Calculated properties

The (11-20) facet of CaYPt₄In₂ (P-6m2) (11.3 Å thick) was studied in HSE12, where its E_vac − EF equals 3.87 eV.
Within r2SCAN+SOC, a substitutional Sb impurity at the Ag site (Sb_Ag) in Ba₂AgO₃ (Immm) (1 in every 5 substituted) is found to have a density of electronic states g(E) within roughly 0.4 eV on either side of the Fermi level of 0.109 states/eV per atom.
Within HSE, MoCo₂ (Cmcm) is found to have a calculated energy band gap of 0.00 eV.
The (10-11) facet of Sr₄In₂Ga (R-3m) (14.3 Å thick) was studied in r²SCAN, where its E_vac − EF equals 2.83 eV.